Calculated properties

According to HSE06 on r²SCAN geometries, Mo_Si at the C core of the 90° Shockley partial dislocation in carborundum (SiC) (No. 216) (Burgers vector 1/6⟨112⟩, line along ⟨110⟩, glide plane (111), core structure: glide set, with the double-period reconstruction, one defect per 12.3 Å of line) (remark: not checked against measurements) has a most stable charge state at the dislocation core with the Fermi level at mid-gap of 0.00 e, an equilibrium charge state q in the bulk for EF = E_VBM + Eg/2 of 1 e, a charge transition level ε(+1/0) at the dislocation core, relative to the bulk VBM of 0.95 eV, a charge transition level ε(0/-1) at the dislocation core, relative to the bulk VBM of 1.91 eV, a charge transition level ε(+2/+1) in the bulk, relative to the VBM of 0.61 eV and a charge transition level ε(+1/0) in the bulk, relative to the VBM of 1.27 eV. According to HSE06-D3(BJ) on r²SCAN+rVV10 geometries, a bilayer of α-In2Se3-type In2Te3 (fourfold side down) in AbBcA CaAbC stacking (bottom-up stacking notation, uppercase anions) (remark: not checked against measurements; a layer's own planes slip at some shifts, so it may keep its form only by symmetry) has an electrostatic potential jump from the vacuum below to the vacuum above of -1985.6 mV. According to r²SCAN+rVV10, the band of the O-H stretch of OH bonded to two Hf (one mode per cell) at the reacting site after the step Hf-O-H* + Hf(NMe2)4 → Hf-O-Hf(NMe2)3* + HNMe2 (earlier: HfCl4 binds at O-H and loses Cl as HCl, then H2O replaces the grafted group's Cl with OH, releasing HCl (three times)) on low-cristobalite SiO2(101) (single-silanol coverage: 4.9 nm⁻²) (1.6 nm² per periodic cell) (remark: the product may have lower forms) has an average length of the stretching bonds of 0.960 Å and a Cartesian IFC between the bonded atoms in the bond direction of 50.4 eV/Å². At the r²SCAN+rVV10 level, the band of the antisymmetric N-C stretch of CH3 bonded to N (one mode per cell) at the reacting site after the step N-Hf(NH2)(NMe2)2* + NH3 → N-Hf(NH2)2(NMe2)* + HNMe2 (earlier: Hf(NMe2)4 binds at N-H and loses NMe2 as HNMe2, then NH3 replaces the grafted group's NMe2 with NH2, releasing HNMe2) on β-Si3N4(0001) with 6.0 NH2/nm² and 6.0 NH/nm² (1.5 nm² per periodic cell) (remark: such values missed their lab check in r2SCAN+rVV10; the product may have lower forms) shows a band position (harmonic approximation) of 1171 1/cm. At the r²SCAN+rVV10//rev-vdW-DF2 level, the AlCl4* → AlCl3* + Cl* step on the (001) face of Al/Cu-terminated η2-CuAl, indexed with b < c < a (remark: this method puts whole depositions too far uphill) shows a reaction energy for separately adsorbed reactants and products of -0.34 eV. At the HSE06 on r²SCAN geometries level, GaP (F-43m) with C on 3.12% of the P sites (7.7×10²⁰ cm⁻³) (periodic array of neutral dopants, at the undoped r2SCAN lattice, no spin-orbit coupling) (remark: not checked against measurements) shows a conduction valley offset ΔEL from the band edge (undoped host) of 0.240 eV, a L-valley energy relative to the conduction band edge (doped minus undoped) of -0.038 eV, an Ec(Γ) − E_CBM in the undoped host of 0.508 eV and a Γ-valley energy relative to the conduction band edge (doped minus undoped) of -0.048 eV. At the RPBE on r²SCAN geometries level, Zr on W's site in amorphous W2C (mean over sites) (remark: not checked against measurements; a learned potential made the glass; sites were chosen for an easy hop of the host's atom) shows a binding energy to a neighboring W vacancy (positive = attractive) of 0.24 eV, a hopping barrier to a neighbouring vacant W site of 0.40 eV and a difference in vacancy-mediated diffusion activation energy from W self-diffusion, taken as barrier difference less vacancy binding energy of -0.80 eV. According to DD-r²SCAN, the (Hf(Ge)–N(O)) defect complex in α-quartz germanium(IV) oxide (lowest formation energy configuration for each q) (remark: the supercell may bias an open shell's anisotropy; not checked against measurements) has a P_min (q = +1, EF at VBM), lowest principal value of the elastic dipole tensor Pij (P > 0 for expansion) of -4.4 eV, a P2 (principal elastic dipole components ordered P1 ≤ P2 ≤ P3, positive = expansive), q = +1, EF = E_VBM of 2.8 eV and a P1 in the +1 charge state for EF = Ev (elastic dipole principal values ordered P1 ≥ P2 ≥ P3, positive for dilatation of the crystal) of 10.4 eV. According to r²SCAN+rVV10, the reaction O-ZrCl3* + H2O → O-ZrCl2(OH)* + HCl (co-reactant's ligand exchange; following O-H* + ZrCl4 → O-ZrCl3* + HCl; the grafted Zr is bonded to two O and one OH of the surface) on hydroxylated m-HfO2(-111) slab carrying 2.3 terminal OH and 2.3 bridging OH groups per square nanometre (A_cell = 1.31 nm²) (remark: not checked against measurements) has a ΔE_ads of the pre-reaction complex (negative when bound) of -1.50 eV, an energy of the separated products relative to the separated reactants of 0.38 eV, an E(separated products) − E(separated reactants) at the best site found of -0.01 eV, an E(adsorbed products before desorption) − E(separated reactants) of -0.21 eV and a desorption energy E_des of the gaseous product of 0.60 eV. At the r²SCAN+rVV10//rev-vdW-DF2 level, Co(acac)3 adsorbed on Si-terminated CoSi2(111) precovered with 4.0 I per nm² (1.49 nm² cell, acac: acetylacetonate) (remark: the same calculation in rev-vdW-DF2 missed its lab check on clean surfaces) shows an E_ads (negative if bound) of -1.13 eV. According to r²SCAN+rVV10, a N(i) center in paraguanajuatite (dibismuth triselenide) has a shortest N–Se separation, defect charge +2 of 1.75 Å. At the r²SCAN+rVV10 level, the etch step PF3(g) → F (on 3 Y) + PF2 (on 1 O and 1 Y) (PF3 breaking its P-F bond) on bare C-type (bixbyite) Y2O3(111) (A_cell = 1.94 nm²) (remark: not checked against measurements) shows a product energy relative to the separated reactants of -3.02 eV. According to r²SCAN ΔSCF on r²SCAN+rVV10 geometries, a surface Ta atom (bonded to 5 N, and to Sn of the adsorbate; 0.7 Å below the adsorbate-free surface's top heavy atom) beside reacted Sn(NMe2)4 (split into C6H18N3Sn (on Ta) and C2H6N (on Ta)) on distorted form of the adsorbate-free c-TaN(100) surface (θ = 0.65 nm⁻²) (remark: its lab check passed, but had no case like this; the thin slab distorts; the surface is metastable, as it has a lower form; the slab is probably too thin, so it may be 0.4 eV off; other products may be lower) has a XPS chemical shift of Ta 4f7/2 from the substrate component of -0.24 eV, a ΔBE_initial(Ta 4f7/2) vs. substrate peak of -0.37 eV and a final-state contribution to the Ta 4f7/2 core-level shift relative to the substrate peak of 0.13 eV. At the DFT (r2SCAN) level, polar orthorhombic (Pca21) Hf0.5Zr0.5O2 with N on 3.12% of the anion sites and F on 3.12% of the anion sites (stress-free, one quasi-random Hf16Zr16O60N2F2 cell, single domain, axis 1 the long one and 3 along the polarization as counted from fluorite) (remark: not checked against measurements) shows an elastic stiffness C11 of 373 GPa, an elastic stiffness C22 of 402 GPa, an elastic stiffness C33 of 404 GPa, an elastic stiffness C23 of 134 GPa, an elastic stiffness C13 of 108 GPa and an elastic stiffness C12 of 142 GPa. According to r²SCAN on HSE06 geometries, the (C(N)–O(N)) defect complex in aluminium nitride (AlN) (charge +1, spin 1/2, about C1 symmetry, nucleus: C with 4 Al at 1.91 to 2.04 Å, part of the defect and with the most spin) has an integrated spin magnetization in the atom's Voronoi volume of 0.594 electrons. According to rev-vdW-DF2, Hf(N(CH3)2)4(NH2) adsorbed on Hf/N-terminated HfN(100) has a shortest Hf–N bond length between adsorbate and surface of 2.29 Å, a shortest bond from adsorbate Hf to surface Hf of 3.23 Å, a shortest N–Hf bond length between adsorbate and surface of 2.29 Å, a longest Hf–N bond in the adsorbed species of 2.44 Å and a longest C–N bond in the adsorbed species of 1.48 Å. At the DD-r²SCAN level, Ga on Hf's site next to Y on Zr's site in HfZrO4 (Pc) (an ordered alloy, in its lowest form at each charge) (remark: the pair may not be bound; not checked against measurements) shows a ΔV_rel (q = -2, EF = EV) of 6.5 Å³, a relaxation volume of the defect with charge -2, electron chemical potential at the CBM of 2.2 Å³, a ∂E^f/∂ε_biax, (001) plane, tensile ε > 0, q = -2, EF = VBM of -98 meV/% and a first derivative of the defect formation energy with respect to tensile strain, [100] uniaxial stress, q = -2, Fermi level pinned at the top of the valence band of -1 meV/%. At the DFT-PBEsol level, a single Ir adatom at a B step (with a triangular microfacet) of Al(111) (remark: the same calculation in r2SCAN+rVV10 missed its lab check on barriers; the adatom is metastable, as it's lower once it enters or rearranges the surface; it may sink or react before it hops) shows an Ed on the upper terrace (hop mechanism) of 0.247 eV, a hop barrier for an adatom attached at the step's foot, moving along the step of 0.482 eV, a step-descent barrier by hopping, from the upper step edge of 0.505 eV, a ΔEES for the hopping mechanism, ETS(descent) − ETS(terrace) of 0.543 eV, an Ea for step descent by exchange (initial state at the upper step edge) of 0.007 eV and an EES (exchange), descent saddle relative to terrace saddle of 0.045 eV. At the r²SCAN on HSE06 geometries level, the (B(Si)–B(Si)) defect complex in hafnium(IV) silicate (HfSiO4) (No. 141) (charge -1, spin 1/2, about C1 symmetry, nucleus: O with 1 B at 1.63 Å and 2 Hf at 2.31 to 2.32 Å, with the most spin) (remark: this charge is never the stable one) shows a ¹⁷O quadrupolar coupling constant CQ of -10.8 MHz and an integrated spin magnetization in the atom's Voronoi volume of 0.728 electrons. At the DFT (r2SCAN) level, the (Li(Ga)–Si(Ga)) defect complex in gallium mononitride (GaN) (charge 0, Cs symmetry, local vibrational mode: the 5th highest of 11, mostly of atoms other than the defect's Si and Li, in a phonon gap) (remark: its lab check passed, but had no case like this) shows a Δω_harm (²⁸Si→³⁰Si at defect Si) of -0.5 1/cm, a change in harmonic vibrational wavenumber on substituting ⁶Li for ⁷Li in the defect of 1.7 1/cm and an isotopic shift in harmonic frequency on replacing ¹⁴N with ¹⁵N at a site 1.73 Å from the defect's Si of -6.9 1/cm. At the optB88-vdW on rev-vdW-DF2 geometries level, an ordered monolayer of the phosphonic acid C11H25O4P (R-PO(OH)2 → RPO3H* + H*, R = 11-hydroxyundecyl, H* on a surface anion) on bare ZnO(10-10) in the wurtzite structure (packing density 2.98 molecules/nm², 1 per supercell) (remark: this kind of calculation missed its lab check; such changes were mostly too negative) shows a surface-dipole contribution to the work function change on coating (vacuum-level step, no band bending) of -1.26 eV. At the HSE06 ΔSCF level, a Si atom (bonded to 1 O at 1.69 Å and 3 Si at 2.35 to 2.36 Å; 1.8 Å from the defect's centre; 0.7 Å into the Si from the interface) at a regular Si-Si bond with added H (charge -1; 0.3 Å into the amorphous SiO2 from the interface) in a stack of SiO2 on (001)-oriented Si (remark: atoms' shifts narrowly missed their lab check; one small model of the interface; the passivant doesn't stay bonded at the defect; the frozen core made Si's shifts 12% too large in test molecules) shows a Si 2p core-level binding-energy shift ΔEB from the average peak position inside the pristine silicon of 0.59 eV. At the LAK with a full core hole on r²SCAN geometries level, an O atom (of a hydroxyl; neighbours Ga at 1.96 Å (which has 5 O), In at 2.15 Å (6 O); H at 0.995 Å; 1.0 Å from the defect) at interstitial H (charge +1; as a hydroxyl; nearest metals Ga at 2.4 Å, Ga at 2.5 Å, In at 2.5 Å, Ga at 2.8 Å and Ga at 2.9 Å) in amorphous ternary oxide containing indium and gallium in a mole ratio of 1 to 5 (1 eV broadening, energies calibrated against the measured ZnO peak) (remark: not checked against measurements; a learned potential made the glass) shows an O K-edge absorption intensity at the top of peak 1 of 4 (as a cross section) of 0.93 Mb, a cross section at the 2nd of 4 maxima in the O K-edge NEXAFS of 1.20 Mb, a σ_abs at the 3rd of 4 O K-edge peaks of 0.95 Mb and a peak absorption cross section σ_peak at the oxygen K edge (4th peak out of 4) of 0.52 Mb. At the r²SCAN with half a core hole level, an O atom (neighbours Ga at 1.83 Å (which has 4 O), Zn at 2.03 Å (5 O), In at 2.14 Å (5 O)) in amorphous In-Ga-Zn oxide (In:Ga:Zn = 1:3:2) (defect-free, quenched sample 6, 1 eV broadening, energy scale calibrated to ZnO's measured peak) (remark: such values missed their lab check; a learned potential made the glass) shows an oxygen K-edge photoabsorption onset (defined by σ reaching 0.25 Mb) of 531.46 eV, a centre of gravity of the oxygen K-edge X-ray absorption spectrum over 528–548 eV of 538.59 eV, an O K-edge XAS peak position (1st of 4 peaks) of 533.6 eV, an energy position of oxygen K-edge XANES peak 2 of 4 of 535.1 eV, an energy position of peak 3 of 4 in the O K-edge absorption spectrum of 536.8 eV and a 4th peak energy in O K-XANES (of 4 peaks) of 541.1 eV.